crystal; symmetry; functional; electronic density of states at the Fermi level N(EF) [per eV per atom]
Fe3Pd; P4/mmm; r2SCAN meta-GGA; 0.76